Simulation summary

BaLaSb (I4/mmm), neutral H interstitial, 30-atom cell by HSE => density of states within about 0.4 eV of the Fermi energy 0.856 states/eV per atom
Hf2Pd9Bi (P4/mmm), neutral Pd vacancy (site 4 of 4), 24-atom cell by HISS => density of states within about 0.4 eV of the Fermi energy 0.291 states/eV per atom
Pd8InSn2 (Immm), neutral Pd vacancy (next to 1 In, 7 Pd and 3 Sn), 33-atom cell by GGA-PBEsol => density of states within about 0.4 eV of the Fermi energy 0.361 states/eV per atom
AgPd₄O₈ (C2/m), O-site F (site 2 of 3), 1 in 16 by r²SCAN+D3(BJ) => density of states within about 0.4 eV of the Fermi energy 0.390 states/eV per atom
Al₄PtRu₃ (R3̄m), neutral Al-on-Ru antisite defect (14-fold site), 32-atom cell by r²SCAN => density of states within about 0.4 eV of the Fermi energy 0.215 states/eV per atom
AlMgCa (P6̄2m), Al-site Ge (next to 6 Ca and 3 Mg), 1 in 9 by HSE => density of states within about 0.4 eV of the Fermi energy 0.383 states/eV per atom
Sn₄MnMg (Fmmm) by HISS => density of states within about 0.4 eV of the Fermi energy 0.401 states/eV per atom, largest local magnetic moment (spin contribution) 4.253 μB
Al₆CoGe₂ (P31m), neutral Ge vacancy, 27-atom cell by vdW-DF2 => density of states within about 0.4 eV of the Fermi energy 0.330 states/eV per atom
Hf4CoBi2 (C2/c), Ru substituting for Co, 1 in 4 by vdW-DF2 => density of states within about 0.4 eV of the Fermi energy 0.783 states/eV per atom
Zr2S3 (R-3), neutral Zr vacancy (site 1 of 3), 40-atom cell by r²SCAN+SOC => density of states within about 0.4 eV of the Fermi energy 0.403 states/eV per atom
AlB2-type VB₂ (P6/mmm), vanadium-site Al, 1 in 8 by WC => density of states within about 0.4 eV of the Fermi energy 0.393 states/eV per atom
Ga₉Hf₂Mg (P4/mmm) by r²SCAN => density of states within about 0.4 eV of the Fermi energy 0.364 states/eV per atom